First-principles data

HSE06 gives GeO<sub>4</sub>Ti (space group I-4m2) (remark: doubtful: it includes the strain energy of another functional's geometry) a total energy with respect to the C2/m configuration with 25% unlike-atom pairs of 1.604 meV/atom.